Calculated properties

Calculations on the (10-11) surface of rhombohedral Pd2Te3 in R-3m (14.3 Å thick film) with BEEF-vdW yield a work function Φ of 5.0 eV.

Calculations on the (110) surface of monoclinic Pb3Li8 in C2/m (12.1 Å thick film) with HSE06 hybrid DFT yield a DOS within ~0.2 eV of E_F of 0.223 states/eV per atom.

Calculations on NaCl-type YSe with DFT (PBEsol) yield a DOS within ~0.2 eV of E_F of 0.492 states/eV per atom and a ⟨v_F⟩ of 8.498 10⁵ m/s.

Calculations on the (101) surface of monoclinic In4Mg4Ba5 in C2/m (4.7 Å thick film) with HSE06 hybrid DFT yield a work function Φ of 2.2 eV.